According to revTPSS, Zr4AsN2S in P-6m2 has a density of states within about 0.2 eV of the Fermi level of 0.378 states/eV per atom.